DFT-PBEsol predicts that Cd4PbS5 (space group No. 139) has a lowest optical phonon at the zone centre (negative if imaginary) of 35.40 cm⁻¹.

WC predicts that SrNbP2O8 (space group No. 12) (remark: doubtful: a missing or small moment may come from starting with too little spin, or none) has a density of states within about 0.4 eV of the Fermi level of 0.450 states/eV per atom.